Calculated properties

compound & case & functional & remark & result \\
\hline
a-SiO₂ (4.1 OH/nm²) & C atom (in a molecule with no bond to the surface; bonded to 2 H, O and C; one of 4 alike) of intact adsorbed Si(OEt)4, surface concentration Γ = 0.69 nm⁻² & HSE06 ΔSCF on r²SCAN+rVV10 geometries & its lab check passed, but had no case like this; one small patch, and a learned potential made the glass; the surface is metastable, as it has a lower form & binding energy E_b of the carbon 1s level with respect to the vacuum level of the surface without adsorbates (calibrated to one measured line) 292.26 eV \\
pristine rhodium (111) substrate & C atom (in C5O5W; bonded to O and W; one of 2 alike) of the adsorbed product of the step W(CO)5* → W(CO)4* + CO* (earlier: W(CO)6 dissociates at its bond to CO), surface concentration Γ = 1.01 nm⁻² & RPBE ΔSCF on r²SCAN+rVV10 geometries & its lab check passed, but had no case like this; the product may have lower forms & binding energy of the C 1s photoemission line (zero at the Fermi level, calibrated using one measured line) 285.36 eV \\
pristine ruthenium (0001) substrate & C atom (in CH2; bonded to 2 H, and to 3 Ru of the surface) of the adsorbed product of the step Me* → CH2* + H* (earlier: Me is adsorbed alone), surface concentration Γ = 0.99 nm⁻² & PBEsol ΔSCF on r²SCAN+rVV10 geometries & the product may have lower forms & binding energy of the C 1s photoemission line (zero at the Fermi level, calibrated using one measured line) 283.73 eV \\
pristine tungsten (110) substrate & C atom (bonded to H and 2 C, and to 2 W of the surface; one of 2 alike) of intact adsorbed aniline, surface concentration Γ = 0.88 nm⁻² & r²SCAN ΔSCF on r²SCAN+rVV10 geometries & its lab check passed, but had no case like this & binding energy of the C 1s photoemission line (zero at the Fermi level, calibrated using one measured line) 284.59 eV \\
bare Mo(110) & C atom (in C3H9Si; bonded to 3 H and Si) of the adsorbed product of the step SiHMe3 → SiMe3* + H*, coverage 0.89 per nm² & PBEsol ΔSCF on r²SCAN+rVV10 geometries & its lab check passed, but had no case like this; the product may have lower forms & binding energy of the C 1s photoemission line (zero at the Fermi level, calibrated using one measured line) 283.85 eV \\
hydroxylated α-Al2O3(0001), with 15.3 bridging OH per nm² & C atom (in C8H11O2Si; bonded to 2 C and Si) of the adsorbed product of the step O-H* + SiPh(OMe)3 → O-SiPh(OMe)2* + MeOH, coverage 0.73 per nm² & HSE06 ΔSCF on r²SCAN+rVV10 geometries & its lab check passed, but had no case like this; the product may have lower forms & binding energy E_b of the carbon 1s level with respect to the vacuum level of the surface without adsorbates (calibrated to one measured line) 288.88 eV \\
pristine iridium (111) substrate & C atom (bonded to H and 2 C, and to Ir of the surface; one of 4 alike) of intact adsorbed benzotriazole, surface concentration Γ = 0.98 nm⁻² & PBEsol ΔSCF on r²SCAN+rVV10 geometries & its lab check passed, but had no case like this & binding energy of the C 1s photoemission line (zero at the Fermi level, calibrated using one measured line) 284.50 eV \\
hydroxylated (-111) face of monoclinic-phase ZrO₂ bearing 4.5 bridging OH groups per square nanometer & C atom (in CH3S; bonded to 3 H and S) of reacted MeSH (split into CH3S (on Zr) and H (on O)), surface concentration Γ = 0.75 nm⁻² & r²SCAN ΔSCF on r²SCAN+rVV10 geometries & its lab check passed, but had no case like this; other products may be lower & binding energy E_b of the carbon 1s level with respect to the vacuum level of the surface without adsorbates (calibrated to one measured line) 289.46 eV \\
β-Si3N4(0001) with 6.0 NH2 and 6.0 NH per nm² & C atom (in C8H10O2Ru; bonded to O and Ru; one of 2 alike) of the adsorbed product of the step Ru(dmbd)(CO)3 → Ru(dmbd)(CO)2* + CO (dmbd = 2,3-dimethylbutadiene), coverage 0.67 per nm² & HSE06 ΔSCF on r²SCAN+rVV10 geometries & its lab check passed, but had no case like this; the product may have lower forms & binding energy E_b of the carbon 1s level with respect to the vacuum level of the surface without adsorbates (calibrated to one measured line) 290.88 eV \\
H/Si(100)-(2×1) (1 ML, one H per dimer atom) & C atom (in C7H7O; bonded to 2 H, O and C) of reacted benzaldehyde (turned into C7H7O (with H from the slab, on Si)), surface concentration Γ = 0.85 nm⁻² & r²SCAN ΔSCF on r²SCAN+rVV10 geometries & its lab check passed, but had no case like this; other products may be lower & binding energy E_b of the carbon 1s level with respect to the vacuum level of the surface without adsorbates (calibrated to one measured line) 290.99 eV \\
pristine cobalt (0001) substrate & C atom (in C4H10Ga; bonded to 2 H, C and Ga; one of 2 alike) of reacted GaEt3 (split into C4H10Ga (on Co) and C2H5 (on Co)), surface concentration Γ = 1.19 nm⁻² & RPBE ΔSCF on r²SCAN+rVV10 geometries & its lab check passed, but had no case like this; other products may be lower & binding energy of the C 1s photoemission line (zero at the Fermi level, calibrated using one measured line) 283.26 eV \\
pristine (001) facet of C54-type TiSi₂ & C atom (in C4F5; bonded to F and 2 C) of reacted octafluorocyclobutane (split into F (on Ti), C4F5 (on Ti) and 2 × F (on Si and Ti)), surface concentration Γ = 0.64 nm⁻² & RPBE ΔSCF on r²SCAN+rVV10 geometries & its lab check passed, but had no case like this; the thin slab distorts; the surface is metastable, as it has a lower form; other products may be lower & binding energy of the C 1s photoemission line (zero at the Fermi level, calibrated using one measured line) 285.82 eV \\
hydroxylated monoclinic HfO2(-111), with 2.3 terminal OH and 2.3 bridging OH per nm² & C atom (bonded to 2 H and 2 C) of intact adsorbed (3-aminopropyl)triethoxysilane, coverage 0.76 per nm² & r²SCAN ΔSCF on r²SCAN+rVV10 geometries & its lab check passed, but had no case like this; partly dissociated, with a bond stretched by over 18%; a bond of the surface opens & binding energy E_b of the carbon 1s level with respect to the vacuum level of the surface without adsorbates (calibrated to one measured line) 289.79 eV \\
gaseous triethoxyborane (B(OEt)3) & C atom (bonded to 3 H and C; one of 3 alike), free gas-phase molecule & r²SCAN ΔSCF on r²SCAN+rVV10 geometries & - & E_B(C 1s) (E_vac = 0, calibrated to one experimental line) 290.51 eV; XPS chemical shift of C 1s vs. C bonded to 4 H in CH₄(g) -0.33 eV; C 1s BE shift, initial-state part (reference: C bonded to 4 H in gas-phase CH₄) 0.22 eV; C 1s core-level shift minus its initial-state part, relative to C bonded to 4 H in gas-phase CH₄ -0.55 eV \\
bare amorphous InGaZnO4 & C atom (bonded to 3 F and C; C-F 1.33 to 1.34 Å, C-C 1.55 Å) of intact adsorbed hexafluoroacetylacetone (enol), coverage 0.86 per nm² & HSE06 ΔSCF on r²SCAN+rVV10 geometries & its lab check passed, but had no case like this; one small patch, and a learned potential made the glass; at best metastable, as a reacted form is lower; a bond of the surface opens & binding energy E_b of the carbon 1s level with respect to the vacuum level of the surface without adsorbates (calibrated to one measured line) 298.01 eV \\
clean InP(110) & C atom (in C6H18HfN3; bonded to 3 H and N; one of 6 alike) of the adsorbed product of the step Hf(NMe2)4 → Hf(NMe2)3* + NMe2*, surface concentration Γ = 0.68 nm⁻² & PBEsol ΔSCF on r²SCAN+rVV10 geometries & its lab check passed, but had no case like this; the product may have lower forms & binding energy E_b of the carbon 1s level with respect to the vacuum level of the surface without adsorbates (calibrated to one measured line) 290.88 eV \\
clean RuAl(110) & C atom (bonded to O and Mo, and to 2 Ru and Al of the surface; one of 2 alike) of intact adsorbed Mo(CO)6, surface concentration Γ = 1.00 nm⁻² & r²SCAN ΔSCF on r²SCAN+rVV10 geometries & its lab check passed, but had no case like this; at best metastable, as a reacted form is lower & binding energy of the C 1s photoemission line (zero at the Fermi level, calibrated using one measured line) 285.21 eV \\
gaseous dicarbonyl(cyclopentadienyl)cobalt (CoCp(CO)2) & C atom (bonded to H, 2 C and Co; one of 5 alike), free gas-phase molecule & r²SCAN ΔSCF on r²SCAN+rVV10 geometries & - & E_B(C 1s) (E_vac = 0, calibrated to one experimental line) 290.89 eV; XPS chemical shift of C 1s vs. C bonded to 4 H in CH₄(g) 0.05 eV; C 1s BE shift, initial-state part (reference: C bonded to 4 H in gas-phase CH₄) 1.62 eV; C 1s core-level shift minus its initial-state part, relative to C bonded to 4 H in gas-phase CH₄ -1.57 eV \\
clean TiN(100) & C atom (bonded to 3 H and C; one of 4 alike) of intact adsorbed SiH3(NiPr2), surface concentration Γ = 0.86 nm⁻² & PBEsol ΔSCF on r²SCAN+rVV10 geometries & its lab check passed, but had no case like this; the hole is probably overscreened in this small cell; a charge-transfer final state, so the main line may lie higher & binding energy of the C 1s photoemission line (zero at the Fermi level, calibrated using one measured line) 286.10 eV \\
AlN(0001), with NH2 on three in four of the top Al atoms and NH3 on the rest & C atom (in CHO2, which has no bond to the surface; bonded to H and 2 O) of reacted HCOOH (split into CHO2 (with no bond to the surface) and H (on N)), coverage 1.00 per nm² & PBEsol ΔSCF on r²SCAN+rVV10 geometries & its lab check passed, but had no case like this; the slab has an unscreened polarization field; the slab's own field lowers the top's lines by roughly 0.55 eV against the substrate's; other products may be lower & binding energy E_b of the carbon 1s level with respect to the vacuum level of the surface without adsorbates (calibrated to one measured line) 291.54 eV \\